{"formula": "Na2AgSb", "sg": "F-43m", "xc": "r²SCAN", "ρ [g/cm^3]": 5.17, "decomposition energy ΔEd (compound minus competing phases) [meV atom⁻¹]": 66, "cohesive energy (E_coh) [eV atom⁻¹]": 2.28}
{"formula": "Ta4WC3", "sg": "Cmcm", "case": "no spin", "xc": "r²SCAN", "ρ [g/cm^3]": 15.31, "cohesive energy (E_coh) [eV atom⁻¹]": 8.34, "Fermi-level density of states [per eV per atom]": 0.201}
{"formula": "CaUF6", "sg": "P-6", "xc": "r²SCAN", "ρ [g/cm^3]": 5.67, "cohesive energy (E_coh) [eV atom⁻¹]": 5.72}
{"formula": "Li2Ag4O3", "sg": "C2/m", "xc": "r²SCAN", "ρ [g/cm^3]": 6.82, "decomposition energy ΔEd (compound minus competing phases) [meV atom⁻¹]": 27, "cohesive energy (E_coh) [eV atom⁻¹]": 3.36}
{"formula": "CeRu3Si2", "sg": "P6/mmm", "xc": "r²SCAN", "ρ [g/cm^3]": 8.56, "decomposition energy ΔEd (compound minus competing phases) [meV atom⁻¹]": 96, "cohesive energy (E_coh) [eV atom⁻¹]": 6.06, "Fermi-level density of states [per eV per atom]": 0.78}
{"formula": "CuAcOS", "sg": "P4/nmm", "xc": "r²SCAN", "ρ [g/cm^3]": 7.74, "decomposition energy ΔEd (compound minus competing phases) [meV atom⁻¹]": -20, "cohesive energy (E_coh) [eV atom⁻¹]": 5.54}
{"formula": "SrI2", "sg": "Fm-3m", "xc": "PBE", "ρ [g/cm^3]": 4.32, "cohesive energy (E_coh) [eV atom⁻¹]": 3.08, "measured": "SrI2 (Pbca): density 4.55 g/cm³, cohesive energy 3.23 eV per atom (heats of formation)"}
{"formula": "Mn2IrGe", "sg": "I-4m2", "xc": "r²SCAN", "ρ [g/cm^3]": 11.13, "decomposition energy ΔEd (compound minus competing phases) [meV atom⁻¹]": 23, "cohesive energy (E_coh) [eV atom⁻¹]": 4.71, "Fermi-level density of states [per eV per atom]": 0.43}
{"formula": "NaMn3O6H2", "sg": "C2/m", "xc": "r²SCAN", "ρ [g/cm^3]": 4.13, "decomposition energy ΔEd (compound minus competing phases) [meV atom⁻¹]": 26, "cohesive energy (E_coh) [eV atom⁻¹]": 4.51}
{"formula": "BaSn(BO3)2", "sg": "R-3", "xc": "r²SCAN", "ρ [g/cm^3]": 4.80, "decomposition energy ΔEd (compound minus competing phases) [meV atom⁻¹]": -22, "cohesive energy (E_coh) [eV atom⁻¹]": 6.08}
{"formula": "Rb2NaAu3As2", "sg": "R-3m", "xc": "r2SCAN+rVV10", "ρ [g/cm^3]": 7.32, "cohesive energy (E_coh) [eV atom⁻¹]": 3.05}
{"formula": "Cr2F7", "sg": "C2/c", "xc": "r2SCAN+U", "ρ [g/cm^3]": 3.27, "decomposition energy ΔEd (compound minus competing phases) [meV atom⁻¹]": 23}
{"formula": "(H3O)UO2(PO4)", "sg": "Pc", "xc": "r2SCAN+rVV10", "ρ [g/cm^3]": 4.14, "decomposition energy ΔEd (compound minus competing phases) [meV atom⁻¹]": -19, "cohesive energy (E_coh) [eV atom⁻¹]": 5.24}
{"formula": "AgRuO3", "sg": "R-3c", "xc": "r²SCAN", "ρ [g/cm^3]": 7.66, "decomposition energy ΔEd (compound minus competing phases) [meV atom⁻¹]": 76, "cohesive energy (E_coh) [eV atom⁻¹]": 4.25}
{"formula": "LuBr3", "sg": "R-3", "xc": "r2SCAN+D4", "ρ [g/cm^3]": 5.14, "decomposition energy ΔEd (compound minus competing phases) [meV atom⁻¹]": -411, "measured": "density 5.17 g/cm³ (given as specific gravity)"}
{"formula": "PbNi2F6", "sg": "Fm-3m", "xc": "PBE", "ρ [g/cm^3]": 5.74, "decomposition energy ΔEd (compound minus competing phases) [meV atom⁻¹]": 53, "cohesive energy (E_coh) [eV atom⁻¹]": 4.03}
{"formula": "RbTlMo2O8", "sg": "P-3", "xc": "r²SCAN", "ρ [g/cm^3]": 4.52, "decomposition energy ΔEd (compound minus competing phases) [meV atom⁻¹]": 15, "cohesive energy (E_coh) [eV atom⁻¹]": 4.95}
{"formula": "LiFe3O4", "sg": "Pmmn", "xc": "r2SCAN+U", "ρ [g/cm^3]": 4.47, "decomposition energy ΔEd (compound minus competing phases) [meV atom⁻¹]": 34}
{"formula": "U2VO7(PO4)", "sg": "I-4m2", "xc": "PBEsol", "ρ [g/cm^3]": 4.17}
{"formula": "NiGeI", "sg": "P4/nmm", "xc": "r2SCAN+rVV10", "ρ [g/cm^3]": 6.64, "decomposition energy ΔEd (compound minus competing phases) [meV atom⁻¹]": 513, "cohesive energy (E_coh) [eV atom⁻¹]": 3.27, "Fermi-level density of states [per eV per atom]": 0.52}
{"formula": "Be2CrO4F2", "sg": "P31m", "xc": "r2SCAN+rVV10", "ρ [g/cm^3]": 3.24, "decomposition energy ΔEd (compound minus competing phases) [meV atom⁻¹]": 210, "cohesive energy (E_coh) [eV atom⁻¹]": 5.14}
{"formula": "MnFeCo2B2", "sg": "Fmm2", "xc": "r²SCAN", "ρ [g/cm^3]": 7.67, "decomposition energy ΔEd (compound minus competing phases) [meV atom⁻¹]": 111, "cohesive energy (E_coh) [eV atom⁻¹]": 5.17, "Fermi-level density of states [per eV per atom]": 0.57}
{"formula": "Cs2BaI4", "sg": "Imma", "xc": "PBE", "ρ [g/cm^3]": 3.21, "decomposition energy ΔEd (compound minus competing phases) [meV atom⁻¹]": 23, "cohesive energy (E_coh) [eV atom⁻¹]": 2.88, "measured": "Cs2BaI4 (phase not stated): density 4.5 g/cm³ (Eu-doped)"}
{"formula": "SmAgAs2", "sg": "P4/nmm", "xc": "r²SCAN", "ρ [g/cm^3]": 8.00, "decomposition energy ΔEd (compound minus competing phases) [meV atom⁻¹]": 16, "Fermi-level density of states [per eV per atom]": 0.20}